Calculations on CsLi7(P2O7)2 (P-1) with r2SCAN shifted to the HSE06 gap yield a static refractive index n(0) of 1.55, an optical permittivity ε_opt of 2.40, a real refractive index (589 nm) of 1.56, a Δn (long-wavelength limit) of 0.009, a Δn(589 nm) of 0.009 and a νd of 82.
Calculations on AgPdF4 (P21/c) with r2SCAN shifted to the HSE06 gap yield a static refractive index n(0) of 2.47, an optical permittivity ε_opt of 6.12, a real refractive index (589 nm) of 2.52, a Δn (long-wavelength limit) of 0.412, a Δn(589 nm) of 0.292 and a photon energy at which the direct absorption coefficient reaches 1 μm⁻¹ of 1.43 eV.
Calculations on Au2CdAt4 (I-42m) with r2SCAN+rVV10 shifted to the HSE06 gap yield a static refractive index n(0) of 2.78, an optical permittivity ε_opt of 7.70, a real refractive index (589 nm) of 2.89, a Δn (long-wavelength limit) of 0.118, a Δn(589 nm) of 0.019 and a photon energy at which the direct absorption coefficient reaches 1 μm⁻¹ of 0.90 eV.
Calculations on BaFeAtO6 (P312) with r2SCAN+U shifted to the HSE06 gap yield a static refractive index n(0) of 2.00, an optical permittivity ε_opt of 4.01, a real refractive index (589 nm) of 2.12, a Δn (long-wavelength limit) of 0.115, a Δn(589 nm) of 0.184 and a photon energy at which the direct absorption coefficient reaches 1 μm⁻¹ of 2.36 eV.
Calculations on KNpS2 (R-3m) with r2SCAN+rVV10 shifted to the HSE06 gap yield a static refractive index n(0) of 2.48, an optical permittivity ε_opt of 6.16, a Δn (long-wavelength limit) of 0.669, a Δn(589 nm) of 0.345, a photon energy at which the direct absorption coefficient reaches 1 μm⁻¹ of 1.38 eV and a theoretical optical absorption onset relative to Eg of 0.02 eV.
With r2SCAN shifted to the HSE06 gap, we obtain for CaGa4S7 (Pmn21) a static refractive index n(0) of 2.23, an optical permittivity ε_opt of 4.97, a real refractive index (589 nm) of 2.32, a Δn (long-wavelength limit) of 0.059, a Δn(589 nm) of 0.068 and a νd of 18.
Calculations on lithium yttrium bromide (C2) with r2SCAN+rVV10 shifted to the HSE06 gap yield a static refractive index n(0) of 1.84, an optical permittivity ε_opt of 3.40, a real refractive index (589 nm) of 1.88, a Δn (long-wavelength limit) of 0.017, a Δn(589 nm) of 0.018 and a νd of 33.
With r2SCAN shifted to the HSE06 gap, we obtain for Li2BiPuS4 (P2/m) a static refractive index n(0) of 2.58, an optical permittivity ε_opt of 6.66, a real refractive index (589 nm) of 2.75, a Δn (long-wavelength limit) of 0.164, a Δn(589 nm) of 0.209 and a photon energy at which the direct absorption coefficient reaches 1 μm⁻¹ of 2.57 eV.
With r2SCAN+rVV10 shifted to the HSE06 gap, we obtain for Ag8GeTe6 (Pmn21) a static refractive index n(0) of 3.31, an optical permittivity ε_opt of 10.9, a real refractive index (589 nm) of 3.84, a Δn (long-wavelength limit) of 0.085, a Δn(589 nm) of 0.044 and a photon energy at which the direct absorption coefficient reaches 1 μm⁻¹ of 1.15 eV.
With r2SCAN+rVV10 shifted to the HSE06 gap, we obtain for C24H34N2O2Si2 (P-1) a static refractive index n(0) of 1.67, an optical permittivity ε_opt of 2.80, a real refractive index (589 nm) of 1.70, a Δn (long-wavelength limit) of 0.189, a Δn(589 nm) of 0.210 and a νd of 34.
Calculations on LaFeO3 (P4mm) with r2SCAN+U shifted to the HSE06 gap yield a static refractive index n(0) of 2.27, an optical permittivity ε_opt of 5.13, a real refractive index (589 nm) of 2.35, a Δn (long-wavelength limit) of 0.008, a Δn(589 nm) of 0.009 and a νd of 21.
With r2SCAN shifted to the HSE06 gap, we obtain for KPuMo2O8 (P-3m1) a static refractive index n(0) of 1.88, an optical permittivity ε_opt of 3.54, a real refractive index (589 nm) of 1.97, a Δn (long-wavelength limit) of 0.007, a Δn(589 nm) of 0.034 and a photon energy at which the direct absorption coefficient reaches 1 μm⁻¹ of 2.73 eV.